WMo6 [C2/m], (001) surface, film 10.4 angstroms in thickness by DFT (PBE) -> DOS within ~0.2 eV of EF 0.937 states/eV per atom